First-principles data

- amorphous Si₃N₄ surface bearing 4.3 fluorine atoms and 4.3 NH groups per square nanometer, etch step (*N)2SiF2 + CH3F(g) → (*N)SiF3 + *N(CH3) (CH3F breaking the Si-N back bond; once the site has reacted with 1 HF), central Si with r(Si–F) = 1.58, 1.58 Å and r(Si–N) = 1.72, 1.74 Å before reaction, scissile bond 1.72 Å, A_cell = 1.16 nm²: r2SCAN+rVV10 (remark: its edge-sharing tetrahedra may be unusually reactive; one patch of a glass that a learned potential made; one site of one small amorphous model; the surface is metastable, as it has a lower form) change Δp in the outward component of the cell's electric dipole moment from the starting surface to the final state with products adsorbed 0.15 e Å
- amorphous SiO₂ surface bearing 4.1 OH per square nanometer, etch step (*O)2SiF2 + NH3(g) → (*O)SiF2(NH2) + *OH (NH3 breaking the Si-O back bond; once the site has reacted with 1 HF), central Si with r(Si–F) = 1.57, 1.58 Å and r(Si–O) = 1.59, 1.61 Å before reaction, scissile bond 1.59 Å, A_cell = 1.45 nm²: r2SCAN+rVV10 (remark: one patch of a glass that a learned potential made; one site of one small amorphous model; other bonds change too; the saddle covers only part of the step; the surface is metastable, as it has a lower form) dipole change Δμ per cell along the outward surface normal (TS minus starting surface) 0.13 e Å
- clean AlN(112̄0) slab, reaction AlCH3(g) → AlCH3* (adsorption of a growth species), 1.07 nm² surface cell: r2SCAN+rVV10 change in the cell's outward dipole (with the molecule adsorbed, from the slab before adsorption) 0.17 e Å
- Ge(111), with one H on each top Ge atom, etch step (*Ge)GeF3 + HF(g) → *GeH + GeF4(g) (HF breaking the last Ge-Ge back bond; once the site has reacted with 2 HF), 1.25 nm² cell: r2SCAN+rVV10 (remark: may include the relief of strain in an etched pit; other bonds change too; the product probably lies well above its usual form) change in perpendicular dipole moment per cell from the starting surface to the end of the step (positive towards the vacuum, any evolved gas removed) 0.56 e Å
- dimerized Si(100)-(2×1) with one terminal Si-Cl bond per dimer atom, etch step (*Si)2(*SiCl)CCl + HCl(g) → (*Si)(*SiCl)CHCl + *SiCl (HCl breaking the C-Si back bond; C in place of the reacting Si atom), 1.18 nm² supercell: r2SCAN+rVV10 dipole change Δμ per cell along the outward surface normal (TS minus starting surface) -0.03 e Å, net charge on the reacting Si atom at the transition state from Hirshfeld population analysis 0.11 e, net charge on the reacting C atom at the transition state from Hirshfeld population analysis -0.15 e, net charge on the reacting Cl atom at the transition state from Hirshfeld population analysis -0.11 e, net charge on the reacting H atom at the transition state from Hirshfeld population analysis 0.01 e, change Δp in the outward component of the cell's electric dipole moment from the starting surface to the final state with products adsorbed -0.03 e Å
- clean GaP(110), reaction Ga(CH3)3(g) → Ga(CH3)2* + CH3* (dissociative adsorption; Ga(CH3)2 goes to the P atom and CH3 to the Ga atom) at two bonded surface atoms (bare Ga and bare P), 1.25 nm² cell: r2SCAN+rVV10 change in the cell's outward dipole (with the products adsorbed, from the surface before the step) 0.35 e Å
- F-covered Si₀.₅Ge₀.₅(100) surface (2×1, 1 F on each dimer atom), etch step (*Ge)2(*GeF)SiF + H(g) → (*Ge)(*GeF)SiHF + *Ge• (H• breaking the Si-Ge back bond, from the Si side), at a site with one Si that starts bonded to F at 1.59, Ge at 2.38, Ge at 2.38 and Ge at 2.46 Å, whose 2.38 Å bond breaks, 1.22 nm² cell: r2SCAN+rVV10 (remark: one random arrangement of the alloy) change Δp in the outward component of the cell's electric dipole moment from the starting surface to the final state with products adsorbed 0.12 e Å